Computed values

clean Cu(100), surface Cu atom (bonded to 8 Cu, and to N and Si of the adsorbate; level with the adsorbate-free surface's top heavy atom) beside reacted trisilylamine (split into H8NSi3 (on Cu) and H (on Cu)), 0.99 nm⁻² coverage by PBEsol ΔSCF on r²SCAN+rVV10 geometries (remark: its lab check passed, but had no case like this; other products may be lower) → Cu 2p3/2 binding energy (referenced to the Fermi level, calibrated to one measured line) 932.76 eV, ΔE$_{B}$(Cu 2p3/2) relative to the substrate line -0.05 eV
AlN (F$\bar{4}$3m, cubic), C substituting for Al at an intrinsic stacking fault (ISF) on (111), charge state +1, relative to its bulk site on the lower-energy side of the polar fault by HSE06 on r²SCAN geometries (VASP) (remark: not checked against measurements; uncertain by about 0.02 eV from the potential step across the fault) → E$_{seg}$ (hexagonal stacking, 0.3 Å from the fault midplane toward the cation face) 0.153 eV, E$_{site}$ (hexagonal stacking, 2.2 Å from the fault midplane toward the anion face) 0.389 eV, E$_{seg}$ (cubic stacking, 2.8 Å from the fault midplane toward the cation face) 0.016 eV
hydroxyl-covered anatase TiO$_{2}$(001) with a terminal OH density of 4.7 × 10¹⁴ cm⁻², F atom (bonded to Hf, and to Ti of the surface; one of 3 alike) of intact adsorbed HfF4, 0.78 nm⁻² coverage by r²SCAN+rVV10 (remark: the real surface's full reconstruction is left out) → bonded F–Hf distance 2.17 Å, length of the F-Ti bond to the substrate 1.97 Å, Δz above the uppermost heavy atom of the adsorbate-free surface 0.3 Å
gaseous Ni(CH3N(CH3)NH)Cl by PBE0-D3(BJ)//ωB97X-D3(BJ) (remark: a ground state's spin is unsure) → energy of the singlet state with respect to the triplet state 3.2 kJ/mol
cubic In$_{2}$O$_{3}$, Sr replacing In (Sr$_{\mathrm{In}}$), Wyckoff 8a site, 6-fold coordinated by O, mean neighbour distance 2.18 Å by DFT-r2SCAN → minimum Sr–O interatomic distance in charge state +1 2.39 Å, off-centre displacement of the Sr atom at charge +1 0.01 Å, minimum Sr–O interatomic distance in charge state 0 2.39 Å, off-centre displacement of the Sr atom at charge 0 0.04 Å, minimum Sr–O interatomic distance in charge state -1 2.42 Å, off-centre displacement of the Sr atom at charge -1 0.00 Å
gas-phase ligand exchange Ir(hfac)(CO)2 + Zn(C2H5)2 → Ir(C2H5)(CO)2 + Zn(C2H5)(hfac), hfac: hexafluoroacetylacetonate by ωB97X-D3(BJ) → d(Ir–C) of the new bond in the first product 2.08 Å, Mayer's bond order for the new iridium-carbon bond in the first-listed product 0.79, partial atomic charge (Hirshfeld) on Ir in product 1 -0.02 e, length of the newly formed Zn–O bond in the second product 1.98 Å, Zn-O Mayer BO (bond formed, product 2) 0.92, Hirshfeld (stockholder) charge on the second product's Zn atom 0.54 e
gaseous CrO2(OH)(OtBu), name: (tert-butoxo)(hydroxo)dioxochromium by binary-encounter-Bethe (BEB) theory on G0W0 levels//ωB97X-D3(BJ) (remark: not checked against measurements) → total electron impact ionisation cross-section at 100 eV 20.9 Å², total electron impact ionisation cross-section at 200 eV 17.6 Å², total electron impact ionisation cross-section at 500 eV 10.8 Å², total electron impact ionisation cross-section at 1000 eV 6.70 Å²
amorphous In-Zn oxide (In:Zn = 2:1), O atom (of a hydroxyl; neighbours Zn at 1.96 Å (which has 4 O), Zn at 1.97 Å (4 O), In at 2.46 Å (5 O); H at 0.973 Å; 0.97 Å from the defect) at interstitial H (charge -1; as a hydroxyl; nearest metals Zn at 2.3 Å, Zn at 2.4 Å, Zn at 2.7 Å, In at 2.7 Å and In at 3.0 Å) by r²SCAN ΔSCF (remark: a learned potential made the glass; it may ionize in a larger cell; metals trap two of the electrons, and in HSE06 such forms are almost never as stable as charge +1; without the cell's charged background, about 0.2 eV higher per unit of positive charge) → O 1s chemical shift in binding energy, referenced to the average of all O sites in the defect-free film 1.83 eV
SnF$_{4}$(001) facet, reaction Sn(NH2)3* + F* + NH3(g) → Sn(NH2)4* + HF(g) at a top Sn atom (originally bonded to 6 F), 1.65 nm² surface cell by HSE06-D3(BJ)//r²SCAN+rVV10 (remark: not checked against measurements; a state may be metastable) → reaction energy of the ligand's uptake 0.19 eV
Bi substituted at the Ti position in non-crystalline Ti$_{47}$N$_{33}$O$_{20}$, mean value over the sites sampled by DFT-r2SCAN (remark: not checked against measurements; a learned potential made the glass; only 1 site gave a value; sites were chosen for an easy hop of the host's atom) → vacancy-hop activation energy relative to Ti self-diffusion (migration barrier difference minus binding energy) -0.58 eV
metathesis reaction SiBr$_{3}$CH$_{3}$ + Al(CH$_{3}$)$_{3}$ → SiBr$_{2}$(CH$_{3}$)$_{2}$ + Al(CH$_{3}$)$_{2}$Br in the gas phase by ωB97M-V//ωB97X-D3(BJ) → Eckart tunnelling factor κ at 100 °C for the highest TS 1, Eckart tunnelling factor κ at 200 °C for the highest TS 1, Eckart tunnelling factor κ at 300 °C for the highest TS 1, Eckart tunnelling factor κ at 400 °C for the highest TS 1
monoclinic HfO$_{2}$, C replacing O neighboring La replacing Hf (C$_{\mathrm{O}}$–La$_{\mathrm{Hf}}$), charge 0, spin 1/2, on the O site with 4 Hf at a mean 2.20 Å, about C1 symmetry, nucleus: La with 6 O at 2.24 to 2.45 Å and 1 C at 2.56 Å, part of the defect, 2.56 Å from the atom with the most spin by DD-PBE0 on HSE06 geometries (remark: the isotropic part lacks core polarization) → isotropic part of the ¹³⁹La hyperfine tensor 4.46 MHz, lanthanum-139 axial hyperfine parameter b (with A∥ = a + 2b) 18.8 MHz
selenium-substituted Zn$_{0.67}$Mg$_{0.33}$O in the wurtzite structure at an anion-site concentration of 4.17%, stress-free, Zn$_{32}$Mg$_{16}$O$_{46}$Se$_{2}$ SQS supercell, one configuration by DFT-HSE06 (remark: not checked against measurements) → a 3.286 Å, lattice parameter c 5.231 Å
pristine InAs(110), N atom (in C2H6N; bonded to 2 C, and to In of the surface) of the adsorbed product of the step Hf(NMe2)4 → Hf(NMe2)3* + NMe2*, 0.64 nm⁻² coverage by PBEsol ΔSCF on r²SCAN+rVV10 geometries (remark: its lab check passed, but had no case like this; the product may have lower forms) → N 1s BE (vs. E$_{vac}$ of the adsorbate-free surface, one-point calibration to experiment) 401.82 eV
a-GaZnO (Ga:Zn = 1:1), O atom (bonded to 1 Ga and 2 Zn; 3.02 Å from the defect) at interstitial H (charge +1; as a hydroxyl; nearest metals Zn at 2.4 Å, Zn at 2.4 Å, Zn at 2.6 Å, Ga at 2.7 Å and Zn at 2.7 Å) by HSE06 on r²SCAN geometries (remark: such values missed their lab check; a learned potential made the glass; includes a lasting rearrangement of the glass) → nuclear quadrupole coupling constant C_Q of ¹⁷O 5.11 MHz
MFM capacitor at 0 V (ferroelectric: Pca21 Hf$_{0.5}$Zr$_{0.5}$O$_{2}$ (001), both electrodes: Si-terminated CoSi$_{2}$ (001)), 8 cation planes thick, ordered alloy, fluorite-type CoSi2 strained to fit the film, abrupt single-domain model, polarization counted from cubic fluorite, with 1/2 H added for each outermost cation at its top interface by TASK on r²SCAN+rVV10 geometries (remark: not checked against measurements; the electrode is strained by up to 5.1%; such voltages were far off in lab checks, mostly with the wrong sign) → built-in bias from the top-minus-bottom electron barrier difference at zero electric displacement -0.36 V
clean Co(0001), O atom (in C5MoO5; bonded to C; one of 3 alike) of the adsorbed product of the step Mo(CO)6 → Mo(CO)5* + CO*, 1.19 nm⁻² coverage by RPBE ΔSCF on r²SCAN+rVV10 geometries (remark: its lab check passed, but had no case like this; the product may have lower forms) → O 1s binding energy (referenced to the Fermi level, calibrated to one measured line) 532.28 eV
AlI$_{3}$ adsorbate on the Al termination of θ-CuAl$_{2}$(001) with an existing chlorine adlayer of 8.2 atoms nm⁻², surface cell area 1.46 nm² by rev-vdW-DF2 (remark: the surface itself rearranges; the layer rearranges into a higher form than its reference, and a lower one may exist) → q$_{ads}$ (Bader) 0.12 e, work-function difference between the surface with and without the adsorbate 0.16 eV, largest harmonic frequency of the adsorbed species 395 cm⁻¹
low-density amorphous SiO$_{2}$, reaction Si-O + HCl → Si-Cl + H-O of one molecule with one Si-O bond, search over bonds of this kind, lowest result by rev-vdW-DF2 on r²SCAN+rVV10 geometries (remark: the same calculation in r2SCAN+rVV10 missed its lab check on reaction energies; the glass is a bond-switching model) → reaction energy ΔE referenced to the isolated molecule and the bare glass, negative if favorable -0.08 eV
ZnO, Pd interstitial (Pd$_{\mathrm{i}}$), at the lowest point of the migration energy curve by DFT-HSE06 (remark: a rival form or path lies close; the supercell may bias an open shell's anisotropy; not checked against measurements) → lowest eigenvalue of the elastic dipole tensor in charge state +1, with the Fermi level at the VBM (positive for lattice expansion) 15.4 eV, intermediate principal value of the elastic dipole tensor (positive = expansive) for charge state +1, Fermi level at the VBM 16.6 eV, P$_{1}$ in the +1 charge state for E$_{F}$ = E$_{v}$ (elastic dipole principal values ordered P$_{1}$ ≥ P$_{2}$ ≥ P$_{3}$, positive for dilatation of the crystal) 20.1 eV
V_O near the a-Al$_{2}$O$_{3}$/1L-MoS$_{2}$ interface, 2.1 Å into the amorphous Al2O3 from interface 1, total charge 0, reaction: the O vacancy + H2 → 2 H on its cations by HSE06+D3(BJ) + transition-state theory with a kT/h prefactor (remark: one path at one site in one model; may include a change elsewhere in the stack; not checked against measurements) → decadic logarithm of the forward rate constant in 1/s, corrected for zero-point energy, at 125 °C 6.9, decadic logarithm of the forward rate constant in 1/s, corrected for zero-point energy, at 400 °C 9.6, log10 of the ZPE-corrected reverse rate constant in s⁻¹ at 125 °C -5.5, log10 of the ZPE-corrected reverse rate constant in s⁻¹ at 400 °C 2.2
a-In–Ga–Zn–O with cation ratio In:Ga:Zn = 1:2:1, Zn atom (with a share of the trapped electrons; neighbours O at 2.06 and 2.06 Å; nearest metal Ga at 2.95 Å; 4.62 Å from the defect) at an O vacancy holding one H (charge -1; as H on metal; the missing O was bonded to 2 In, 1 Ga and 1 Zn; nearest metals Zn at 1.9 Å, In at 2.3 Å, In at 2.3 Å, Ga at 2.5 Å and In at 3.4 Å) by HSE06 on r²SCAN geometries (remark: such values missed their lab check; a learned potential made the glass; it may ionize in a larger cell; metals trap two of the electrons, and in HSE06 such forms are almost never as stable as charge +1) → ⁶⁷Zn quadrupolar coupling constant C_Q 29.3 MHz, η$_{Q}$ 0.27
gaseous BBr3(NHMe2), name: tribromo(dimethylamine)boron by ωB97M-V without VV10//ωB97X-D3(BJ) (remark: not checked against measurements) → orientationally averaged static electronic polarizability 16.7 Å^3
MgZn3Se4 (P-43m), Zr on Mg's site, an ordered alloy, with the pure elements as reservoirs by r²SCAN with HSE06 band edges (remark: not checked against measurements) → formation energy (E$_{F}$ = E$_{g}$/2) 0.89 eV, lowest-formation-energy charge state at midgap 2 e
CH3 adsorbed on Si-terminated CoSi2(111) precovered with 3.4 acac per nm², 1.49 nm² cell, acac: acetylacetonate by rev-vdW-DF2 (remark: this method missed its lab check on clean surfaces; the surface itself rearranges; the layer rearranges into a higher form than its reference, and a lower one may exist; the layer has a lower arrangement that the search missed) → E$_{ads}$ (negative if bound) -2.47 eV
BiSbTe3 (P2/m), interstitial Ag, an ordered alloy, in the growth that favours it most, with chemical potentials relative to the elements of -0.01 eV for Ag by r²SCAN+rVV10 with HSE06 band edges + a hydrogenic model with r²SCAN's band mass (remark: an unsure finite-size correction; a lower state may be missing; not checked against measurements) → E$_{form}$ at the VBM (q = 0) 0.76 eV
*H$_{2}$O → *OH + *H on CH$_{2}$CHCH$_{2}$*-precovered Mo(321), 2.7 CH$_{2}$CHCH$_{2}$* nm⁻², surface cell area 1.11 nm² by optB88-vdW//rev-vdW-DF2 (remark: the same calculation in rev-vdW-DF2 missed its lab check on clean surfaces' barriers; any barrier to entering the layer is left out) → energy of the activated complex relative to the reactant in the gas phase -0.30 eV
a-GaZnO (Ga:Zn = 2:1), O atom (bonded to 1 Ga and 3 Zn; 3.86 Å from the defect) at an O vacancy (charge +2; the missing O was bonded to 3 Ga; nearest metals Ga at 2.5 Å, Ga at 3.3 Å, Zn at 3.3 Å, Zn at 3.4 Å and Ga at 3.5 Å) by DFT-r2SCAN (remark: such values missed their lab check; a learned potential made the glass; includes a lasting rearrangement of the glass; the sign means little, as η is near 1) → nuclear quadrupole coupling constant C_Q of ¹⁷O 0.66 MHz, η$_{Q}$ 1
hexagonal La$_{2}$O$_{3}$, Fe replacing La (Fe$_{\mathrm{La}}$), charge +1, spin 3, about Cs symmetry, nucleus: O with 1 Fe at 1.90 Å and 3 La at 2.49 to 2.67 Å, 1.9 Å from the atom with the most spin, mean of 2 alike by DFT-HSE06 (remark: the sign means little, as η is near 1) → C$_{Q}$(¹⁷O) -1.53 MHz, quadrupolar asymmetry parameter η$_{Q}$ 1
amorphous In-Ga oxide (In:Ga = 2:1), O atom (bonded to 3 In and 1 Ga at 1.89 to 2.46 Å), defect-free, quenched sample 4 by DFT-r2SCAN (remark: such values missed their lab check; a learned potential made the glass) → nuclear quadrupole coupling constant C_Q of ¹⁷O 2.94 MHz, η$_{Q}$ 0.26
a-In–Ga–Zn–O with cation ratio In:Ga:Zn = 2:1:3, In atom (with a share of the trapped electrons; neighbours O at 2.17, 2.21 and 2.23 Å; nearest metal Zn at 2.85 Å; 1.56 Å from the defect) at an O vacancy holding one H (charge -1; as H on metal; the missing O was bonded to 1 In and 3 Zn; nearest metals In at 1.6 Å, Zn at 2.0 Å, Zn at 2.0 Å, Zn at 2.2 Å and Zn at 3.1 Å) by LAK on r²SCAN geometries (remark: such values missed their lab check, which had only other elements; a learned potential made the glass; it may ionize in a larger cell; metals trap two of the electrons, and in HSE06 such forms are almost never as stable as charge +1) → indium-115 quadrupolar coupling C_Q -240 MHz, η$_{Q}$ 0.63
ZnSe, Ge replacing Zn (Ge$_{\mathrm{Zn}}$), energetically preferred configuration in each charge state by DFT-HSE06 (remark: not checked against measurements) → relaxation volume in charge state +2 with the Fermi level at the valence band maximum 11.7 Å^3, charge-state +2 relaxation volume, Fermi level pinned to the conduction band edge 34.8 Å^3, gradient of formation energy against tensile biaxial strain, (001) plane, charge +2, p-type limit (E$_{F}$ at VBM) -39 meV/%, strain coefficient of the formation energy for uniaxial stress along [110], tension positive, charge state q = +2, E$_{F}$ = VBM -19 meV/%